First-principles data

According to r2SCAN, Na6Cd4(O2)(SO4)6 (space group P3, no. 143) has a crystal density of 3.93 g/cm3 and a cohesive energy of 4.11 eV atom⁻¹.